Calculated properties

HfAg [P21/m, monoclinic]
functional: PBEsol
remark: doubtful: it relaxed to a cell whose proportions differ from the given one's by over 8%
Poisson's ratio ν_H in the Hill approximation: 0.388
longitudinal acoustic velocity (polycrystalline average): 3.605 km/s
transverse elastic wave velocity in the polycrystal: 1.545 km/s
Debye characteristic temperature from elastic data: 194.4 K